First-principles data

r²SCAN gives monoclinic TiNi6Zn5 (No. 10) a V/N of 12 Å³/atom.
r²SCAN predicts that ScMnCoC2 (I-4m2) has a C-site Vzz of 2.09 ×10²¹ V/m² and a quadrupole asymmetry parameter for carbon of 0.57.